Simulation summary

crystal; symmetry; system; method; electron affinity (EA) [eV]
Al3BP4(010) slab; Cm, No. 8; 7.4 Å thick film; PBE0@PBE; 3.33
Ge3Si(100) slab; C2/m, No. 12; 19.5-Å-thick slab passivated with hydrogen; DFT-r2SCAN; 3.61
AlP; -; thin (110)-oriented layer, thickness ~8 Å, N replacing the outermost P atoms; DFT-HSE06; 4.11
Pb2SeTe(11-20) slab; R-3m, No. 166; 4.5 Å thick film; DFT-HSE06; 3.32